Computed values

At the r²SCAN+rVV10 level, an isolated slab with 4 metal-atom layers built from bulk ferroelectric Pca21 HfO<sub>2</sub> in the (001) orientation (polar axis ∥ c, double-sided H<sub>2</sub>O adsorption at 2 per 26 Å² per face) (remark: this method missed its lab check; includes the effect of the field from its faces' net charge; it may have no barrier to the lower form; rough, as the bare film leaves this phase; only metastable) shows an average adsorption energy E<sub>ads</sub> per H<sub>2</sub>O molecule, referenced to the clean slab (negative if favourable) of -1.543 eV.